Calculated properties

iridium oxide (No. 136), diffusion of interstitial sulfur, stable site: S on an O site with the O kicked out, topmost saddle for [001] hopping, S surrounded by 3 O and 2 Ir / DFT (r2SCAN) / Bader charge of S: 0.45 e / Bader volume of S: 12.0 Å³